We ran r2SCAN with HSE06 band edges on YPt3 deposited on BP(110) (remark: this method failed its lab check) and found that its φBn is 1.29 eV and its φBp is 0.66 eV.

We ran r2SCAN+rVV10 with HSE06 band edges on a Cu3Al(001)/MoO3(100) stack (remark: this method failed a lab check: a barrier's change between two metals on one substrate) and found that its φBn is 0.20 eV and its φBp is 3.00 eV.

When Ta0.9Hf0.1O2.45 on top of GaN is calculated with r2SCAN with hybrid band edges (remark: a learned potential made the glass; this method failed a lab check: barrier for electrons), the CBM of Ta0.9Hf0.1O2.45 relative to GaN is 1.343 eV.

When a LaMg3(110)/CaF2(110) stack is calculated with r2SCAN+rVV10 with HSE06 band edges (remark: this method failed a lab check: a barrier's change between two metals on one substrate), the φBn is 2.47 eV and the φBp is 7.02 eV.

We ran r2SCAN with HSE06 band edges on Cr3Ga deposited on Ge(100) (remark: this method failed its lab check) and found that its φBn is 0.60 eV and its φBp is 0.05 eV.

We ran r2SCAN with HSE06 band edges on Hf2Ga deposited on Ge(111) (remark: this method failed its lab check) and found that its φBn is 0.45 eV and its φBp is 0.20 eV.

When Ta on CdTe(001) is calculated with r2SCAN with HSE06 band edges (remark: this method failed a lab check: a barrier's change between two contacts on one III–V crystal; this method failed a lab check: a barrier's change between two nitrides or other such compounds on Si or Ge), the φBn is 0.58 eV and the φBp is 0.66 eV.

We ran r2SCAN+rVV10 with HSE06 band edges on a RuO2(110)/MgSe(100) stack (remark: this method failed a lab check: a barrier's change between two metals on one substrate) and found that its φBn is 1.53 eV and its φBp is 1.01 eV.

When Dy0.8Al0.2O1.5 on top of GaN is calculated with r2SCAN with hybrid band edges (remark: a learned potential made the glass; this method failed a lab check: barrier for electrons; 4f levels left out), the CBM of Dy0.8Al0.2O1.5 relative to GaN is 1.251 eV.

We ran r2SCAN with HSE06 band edges on Y deposited on Ge(100) and found that its φBn is 0.20 eV and its φBp is 0.45 eV.

When Pt2Ge deposited on InAlP2(001) is calculated with r2SCAN with HSE06 band edges (remark: this method failed a lab check: a barrier's change between two contacts on one III–V crystal; this method failed a lab check: a barrier's change between two nitrides or other such compounds on Si or Ge), the φBn is 0.94 eV and the φBp is 1.30 eV.

When a CoSi(100)/BaSiO3(001) stack is calculated with r2SCAN+rVV10 with HSE06 band edges (remark: this method failed a lab check: a barrier's change between two metals on one substrate), the φBn is 2.00 eV and the φBp is 4.46 eV.